Simulation summary

Calculations on B on Ga's site next to In on Ga's site in wurtzite GaN [P63mc] (charge 0) with r2SCAN meta-GGA (remark: such values missed their lab check, which had only other elements) yield a Ga 2p initial-state CLS (binding-energy scale, perfect-crystal reference) of one atom at a distance of 2.7 Å from the defect centre of 0.09 eV, a Ga 2p initial-state CLS (binding-energy scale, perfect-crystal reference) of one atom at a distance of 3.5 Å from the defect centre of 0.07 eV, an initial-state Ga 2p core-level binding-energy shift relative to the perfect crystal, averaged over 4 atoms 4.1 Å from the defect center of 0.08 eV and a Ga 2p initial-state CLS (binding-energy scale, perfect-crystal reference) of one atom at a distance of 4.7 Å from the defect centre of 0.05 eV.
With HSE06 hybrid DFT, we obtain for an O atom (bonded to 3 Zn at 2.00 to 2.07 Å and 1 In at 2.17 Å; 6.0 Å from the defect's centre; 6.9 Å into the amorphous InGaZn4O7 from the interface) at N on O's site with added H (charge +3; spin moment 1 μB; 5.8 Å into the amorphous InGaZn4O7 from the interface) in a stack of a-Al<sub>2</sub>O<sub>3</sub> on a-InGaZn<sub>4</sub>O<sub>7</sub> (remark: one small model of the interface; includes a wider rearrangement of the stack; atoms move off their sites) an oxygen partial atomic charge (IAO scheme, ground state) of -1.22 e.
Calculations on the reaction Ru(Me-amd)2(CO)2* → Ru(Me-amd)2(CO)* + CO* on Ru/Si-terminated CsCl-type RuSi(110) (Me-amd: N,N'-dimethylacetamidinate) with harmonic transition-state theory on rev-vdW-DF2 (remark: this method missed its lab check on barriers; the barrier may be too low, as DFT didn't follow the whole path) yield a log10 of the forward rate constant in s⁻¹ at 200 °C of 12.3, a log10 of the forward rate constant in s⁻¹ at 300 °C of 12.3, a log10 of the forward rate constant in s⁻¹ at 400 °C of 12.4, a log10 k<sub>b</sub> (s⁻¹ per site, unit coverages) at 300 °C of -7.7 and a log10 of the reactive sticking probability at 300 °C of 0.0.
Calculations on the recoil ejection of Br from the surface of rearranged form of bare monoclinic HfO2(001), then modified (O replaced by 2 Br: 2.8 per nm²) (kick along the outward normal to the Br atom, which has 1 Br-Hf bond to the surface and is outermost, 1.06 nm² cell at 0 K) with r2SCAN meta-GGA (remark: on a coarse k-mesh that may miss the band edges) yield a computed pre-kick E<sub>gap</sub> of the slab of 3.97 eV.
With RPBE//r²SCAN+rVV10, we obtain for the etch step *Ti + *OH + HCl(g) → *Ti-Cl + H2O(g) (HCl turning OH into H2O) on hydroxylated anatase TiO<sub>2</sub>(001), with 4.7 terminal OH per nm² (periodic surface cell, 1.28 nm² in area) (remark: not checked against measurements) an activation barrier relative to the adsorbed state of 0.65 eV, a saddle-point energy relative to the separated reactants of 0.44 eV and a reverse barrier from the adsorbed products of 0.11 eV.
Calculations on the dissociation of adsorbed N<sub>2</sub>H<sub>4</sub> into 2 adsorbed NH<sub>2</sub> on Ir(211) at a Cp precoverage of 1.6 nm⁻² (slab area 1.82 × 10⁻¹⁴ cm² per cell) with optB88-vdW//rev-vdW-DF2 (remark: the same calculation in rev-vdW-DF2 missed its lab check on clean surfaces' barriers; the clean surface's cell may differ in width) yield a ΔΔE_TS (covered − clean, each vs. gas phase) of 0.45 eV.
Calculations on the reaction O-H* + O-Ga(NMe2)2* → (O)2Ga(NMe2)* + HNMe2 (later ligand exchange; following O-H* + Ga(NMe2)3 → O-Ga(NMe2)2* + HNMe2; the grafted Ga is bonded to one O and one OH of the surface) on amorphous SiO<sub>2</sub> surface with 4.1 OH groups per square nanometer (simulation box cross-sectional area: 1.45 nm2) with RPBE//r²SCAN+rVV10 (remark: r2SCAN+rVV10 missed its lab check on barriers; one patch of a glass that a learned potential made; the starting surface has a lower form) yield an E<sub>a</sub> (largest rise from a local minimum to a saddle point) of 0.04 eV and a reverse barrier from the adsorbed products of 0.10 eV.
With DD-PBE0 on HSE06 geometries, we obtain for a defect pair of substitutional Ti on the Al site and substitutional Ca on the Al site in wurtzite AlN [P6<sub>3</sub>mc] (charge -1, spin 1/2, about Cs symmetry, nucleus: Al with 4 N at 1.86 to 1.90 Å, 3.12 Å from the atom with the most spin, mean of 2 alike) (remark: the isotropic part lacks core polarization) an isotropic ²⁷Al HFCC of 7.53 MHz and an axial part b of the aluminum-27 hyperfine interaction (A∥ = A<sub>iso</sub> + 2b) of 0.87 MHz.
With r²SCAN ΔSCF on HSE06 geometries, we obtain for an O atom (bonded to 1 Al at 1.76 Å, 1 Ga at 1.81 Å and 1 Zn at 2.04 Å; 4.7 Å from the defect's centre; 0.1 Å into the amorphous InGaZnO4 from the interface) at an O vacancy (charge 0; 0.2 Å into the amorphous InGaZnO4 from the interface) in a stack of a-Al<sub>2</sub>O<sub>3</sub> on a-InGaZnO<sub>4</sub> (remark: atoms' shifts narrowly missed their lab check; one small model of the interface) a ΔE<sub>B</sub>(O 1s) referenced to the average line position inside the a-InGaZnO<sub>4</sub> layer without the defect of 0.42 eV.
With HISS, we obtain for interstitial H near the Si<sub>2</sub>N<sub>2</sub>O/Si(001) interface (on the a-Si<sub>2</sub>N<sub>2</sub>O side, 0.8 Å from interface 1, bonds to Si: 1 at charge +1, 1 at charge -1) (remark: one site in one model; includes a wider rearrangement of the stack; the same calculation in HSE06 missed its lab check) an effective correlation energy U_eff at charge state 0 of 0.28 eV.
With rev-vdW-DF2//r²SCAN+rVV10, we obtain for the reaction O(surface) + Cl2(g) → 2 Cl(surface) + 1/2 O2(g) on initially bare rutile GeO2(110), after replacing 3.7 O per nm² by 2 Cl each (1.07 nm² cell) (remark: not checked against measurements; sensitive to the slab's thickness) an average reaction energy from zero to this coverage of 0.05 eV.
Calculations on an ordered monolayer of the carboxylic acid C13H26O2 (R-COOH → RCOO* + ½ H2, R = dodecyl) on bare Ru(10-10) with optB88-vdW on rev-vdW-DF2 geometries (remark: not checked against measurements; a small difference, which magnifies errors) yield an incremental reaction energy per added molecule (3.49 → 4.36 nm⁻², negative if exothermic) of -3.7 eV.